Calculated properties

Formula, Space group, Case, Theory, Surface formation energy [J m⁻²]
Bi2Pb2Te5(10-10), "P-3m1, trigonal", "top layer half a layer of Pb2Te, then BiTe2", r2SCAN+rVV10, 0.5
NiAs-type BaO(10-12), -, "top layer Ba, then 2 O", r2SCAN meta-GGA, 0.7
B2 AuSc(100), -, "top layer half a layer of Au, then Sc", r2SCAN meta-GGA, 1.5
Ba2V2O7, C2/m, "(11-1) surface, ending in 2 O over V", r2SCAN meta-GGA, 0.4
Ba3BiRu2O9, C2/c, "(130) surface, ending in half a plane of O over Ba3BiRu2O3", r2SCAN meta-GGA, 0.8
RuBiCaO6(2-1-12), "P-31c, trigonal", "top layer O, then half a layer of CaO2 and O", r2SCAN meta-GGA, 0.7
Pb7In8Sr21(100), "Fm-3m, cubic", "top layer Pb, then 4 In", r2SCAN meta-GGA, 0.7
GaInCu2O4(10-10), "P-3m1, trigonal", "top layer CuO2, then InGa", r2SCAN meta-GGA, 0.7
Sc6GeTe3Se2(10-1), "C2/m, monoclinic", "top layer Sc, then 2 Sc", r2SCAN meta-GGA, 0.5
GdCsS2(10-14), "R-3m, rhombohedral", "top layer S, then CsGd", r2SCAN+rVV10, 0.5
monoclinic wolframite NbScO4(001), -, "top layer O, then O and ScNb", r2SCAN meta-GGA, 1.4
PtRh3Y2(01-12), "R-3m, rhombohedral", "top layer half a layer of Rh, then Y", r2SCAN meta-GGA, 1.9